HfTiIr4Zn2 (space group P4/mmm) by r2SCAN meta-GGA → elastic constant (C11) 400 GPa, elastic constant (C12) 126 GPa, elastic constant (C13) 191 GPa, elastic constant (C33) 337 GPa, elastic constant (C44) 138 GPa, elastic constant (C66) 80.0 GPa
Cr1 Cu2 S4 Si1 (space group I-42m) by r2SCAN meta-GGA → elastic constant (C11) 122 GPa, elastic constant (C12) 76.4 GPa, elastic constant (C13) 64.7 GPa, elastic constant (C33) 99.5 GPa, elastic constant (C44) 36.3 GPa, elastic constant (C66) 43.0 GPa
Sb1 Sn5 Te4 (space group I4/m) by r2SCAN+rVV10 → elastic constant (C11) 100 GPa, elastic constant (C12) 22.4 GPa, elastic constant (C13) 16.8 GPa, elastic constant (C33) 122 GPa, elastic constant (C44) 14.2 GPa, elastic constant (C66) 29.5 GPa
Mn5 Ni1 O24 P6 (space group R3) by r2SCAN+U → elastic constant (C15) 0.8 GPa
Fe1 O5 S1 (space group C2/c) by r2SCAN+U → elastic constant (C11) 78.2 GPa, elastic constant (C12) 47.0 GPa, elastic constant (C13) 31.6 GPa, elastic constant (C22) 111 GPa, elastic constant (C23) 24.0 GPa, elastic constant (C33) 166 GPa
Ge1 Mn3 (space group Pm-3n) by r2SCAN meta-GGA → elastic constant (C11) 198 GPa, elastic constant (C12) 19.1 GPa, elastic constant (C44) 50.9 GPa
As1 F1 S1 (space group P2_1/m) by r2SCAN+rVV10 → elastic constant (C44) 18.0 GPa, elastic constant (C55) 10.0 GPa, elastic constant (C66) 6.9 GPa, elastic constant (C15) -2.4 GPa, elastic constant (C25) -1.5 GPa, elastic constant (C35) -3.8 GPa
NiAs-type PtSb (space group P63/mmc) by r2SCAN meta-GGA → elastic constant (C11) 180 GPa, elastic constant (C12) 115 GPa, elastic constant (C13) 103 GPa, elastic constant (C33) 237 GPa, elastic constant (C44) 24.6 GPa